Computed values

ordered Hf0.75Zr0.25Se2 (#12) | HSEsol | theoretical widest gap near the Fermi level: 0.748 eV | theoretical gap between filled and empty levels: 0.748 eV
ordered WS0.5Se1.5 (#187), neutral Se monovacancy (site 1 of 3), 36-atom supercell, elemental reference states | PET-OMAD-S (machine-learned potential) (remark: doubtful: it includes the strain energy of another functional's geometry) | formation energy: 3.2 eV